Simulation summary

compound	symmetry	functional	remark	formation energy from the elements [eV per atom]
RhAsS	Pca21	AM05	doubtful: it includes the strain energy of another functional's geometry	-0.65
Hg4Zn2S3Se3	P3m1	PET-OMAD-S (machine-learned potential)	-	-0.34
tetragonal Ag$_{2}$MnPbSe$_{4}$	I$\bar{4}$2m	HSE06	-	-0.41
K2AgI2Br	Immm	r²SCAN	-	-1.39